Calculated properties

Crystal; Symmetry; Theory; Offset of the lowest direct gap above the band gap, calculated with the optimally tuned hybrid [eV]
Cu2CdSiS4; Pmn21; an optimally tuned hybrid (PBE-based, with a spin-orbit correction); 0.00